Calculated properties

Compound, Symmetry, System, Method, Remark, Substitution energy [eV]
In2ZnAu7Sb2, "Fmmm, No. 69", "Pt replacing Au (Pt_Au) (6-fold site), 1 out of 14", optB88-vdW, doubtful: it includes the strain energy of another functional's geometry, -0.6